MoTa2 (P-3m1, #164) by MACE-MPA-0 (machine-learned potential) -> ΔE_f -0.11 eV per atom
HgCa2I4 (R-3m, #166) by SCAN+rVV10 -> ΔE_f -1.72 eV per atom
ordered AlAs0.6Sb0.4 (Imm2, #44) by SCAN (remark: doubtful: it includes the strain energy of another functional's geometry) -> ΔE_f -0.42 eV per atom
Bi2AuSm (P4/nmm, #129) by PET-OMat-S (machine-learned potential) -> ΔE_f -0.54 eV per atom
Ca2Pb3As3O12Cl (P63/m) by r2SCAN -> ΔE_f -1.92 eV per atom
BaCaGe (Pnma) by LDA (remark: doubtful: it includes the strain energy of another functional's geometry) -> ΔE_f -0.70 eV per atom
Ga8Ni6Mg (R-3, #148) by r2SCAN-L (remark: doubtful: it includes the strain energy of another functional's geometry) -> ΔE_f -0.38 eV per atom
ordered InTe0.25Se0.5S0.25 (P2/m, #10) by rev-vdW-DF2 -> ΔE_f -0.45 eV per atom